DFT results

When Ti$_{3}$Pb$_{2}$O$_{8}$ (space group C2/m, monoclinic) is calculated with r2SCAN+U, the volume per atom is 14.0 A^3/atom.